First-principles data

* tetragonal Bi₂Ni₂ZrMg (I-42d, no. 122): r²SCAN electron mass (in the ab plane) 0.56 m_e, electron mass (along c) 3.4 m_e
* In2VF6 (P21/c): r²SCAN+U electron mass (at 5° from the normal to the ab plane) 0.69 m_e, electron mass (at 5° from a) 5.4 m_e, electron mass (along b) 16 m_e
* hexagonal gold monocyanide (P6mm, no. 183): r²SCAN+rVV10 electron mass (in the ab plane) 0.20 m_e, electron mass (along c) 0.21 m_e
* orthorhombic MnYSr₂S₅ (Cmc2₁, no. 36): r²SCAN electron mass (along c) 1.9 m_e, electron mass (along a) 2.8 m_e, electron mass (along b) 6.7 m_e
* monoclinic Al₃BN₄ (Cm, no. 8): r²SCAN electron mass (along b) 0.32 m_e, electron mass (at 8° from the normal to the ab plane) 0.40 m_e, electron mass (at 8° from a) 1.3 m_e
* triclinic C₁₂H₉ClMnN₈ (P-1, no. 2): r²SCAN+rVV10 electron mass (at 9° from [11−1]) 3.8 m_e, electron mass (at 25° from a) 20 m_e
* Be2ICl3 (Cm): r²SCAN+rVV10 electron mass (along b) 0.61 m_e, electron mass (at 5° from the normal to the ab plane) 0.64 m_e, electron mass (at 5° from a) 0.89 m_e
* triclinic Mo₅Fe₄CoSr₁₀O₃₀ (P1, no. 1): r²SCAN+U electron mass (at 17° from [1−10]) 2.2 m_e, electron mass (at 11° from [110]) 2.5 m_e, electron mass (at 18° from the normal to the ab plane) 8.4 m_e
* monoclinic C₇H₄Ag₃O₅P (P2₁/c, no. 14): r²SCAN+rVV10 electron mass (at 4° from a) 0.90 m_e, electron mass (along b) 1.3 m_e, electron mass (at 4° from the normal to the ab plane) 1.5 m_e
* SrPbBi2TiNb2O12 (I4mm): r²SCAN electron mass (in the ab plane) 0.32 m_e
* rhombohedral EuCa₃I₈ (R-3m, no. 166): r²SCAN+rVV10 electron mass (in the ab plane) 0.62 m_e, electron mass (along c) 0.95 m_e
* triclinic Mo₅Fe₃Mg₂Sr₁₀O₃₀ (P-1, no. 2): r²SCAN+U electron mass (along [01−1]) 1.3 m_e, electron mass (at 28° from the normal to the bc plane) 38 m_e
* triclinic C₆H₁₀N₄O₄ (P-1, no. 2): r²SCAN+rVV10 electron mass (at 5° from the normal to the bc plane) 1.3 m_e, electron mass (at 2° from b) 2.0 m_e
* monoclinic YTl₄Cl₇ (C2/m, no. 12): r²SCAN+rVV10 electron mass (along b) 0.52 m_e, electron mass (at 25° from c) 0.77 m_e, electron mass (at 18° from [101]) 2.6 m_e
* monoclinic EuRbPS₄ (P2₁/m, no. 11): r²SCAN+rVV10 electron mass (along b) 0.61 m_e, electron mass (at 12° from [10−1]) 0.85 m_e, electron mass (at 9° from [101]) 1.3 m_e
* triclinic C₁₅H₁₃ClN₄O₄ (P-1, no. 2): r²SCAN+rVV10 electron mass (at 7° from [11−1]) 3.1 m_e, electron mass (at 15° from [1−1−1]) 14 m_e, electron mass (at 8° from [101]) 22 m_e
* tetragonal ordered Ba₀.₅Sr₀.₅Cu₂V₂O₈ (I-42d, no. 122): r²SCAN electron mass (in the ab plane) 40 m_e, electron mass (along c) 13 m_e
* C15H13MnNO5 (P-1): r²SCAN+rVV10 electron mass (at 16° from b) 2.0 m_e, electron mass (at 19° from [1−1−1]) 4.3 m_e, electron mass (at 18° from [101]) 12 m_e
* tetragonal AgGdTe₂ (P-42₁m, no. 113): r²SCAN+rVV10 electron mass (in the ab plane) 0.63 m_e, electron mass (along c) 0.68 m_e
* monoclinic MoScCa₂O₆ (C2/m, no. 12): r²SCAN+U electron mass (at 2° from the normal to the bc plane) 0.78 m_e, electron mass (along b) 1.4 m_e, electron mass (at 2° from c) 1.4 m_e
* triclinic C₂₈H₁₈N₄O₈Zn₂ (P-1, no. 2): r²SCAN+rVV10 electron mass (at 17° from [110]) 2.0 m_e, electron mass (at 8° from [1−10]) 11 m_e
* tetragonal ScCu₃Ba₂O₆ (P4/mmm, no. 123): r²SCAN electron mass (in the ab plane) 0.71 m_e, electron mass (along c) 36 m_e
* trigonal PuRhZnO₆ (P-31c, no. 163): r²SCAN electron mass (in the ab plane) 4.4 m_e
* rhombohedral RhDySr₃O₆ (R-3c, no. 167): r²SCAN electron mass (in the ab plane) 6.0 m_e, electron mass (along c) 3.9 m_e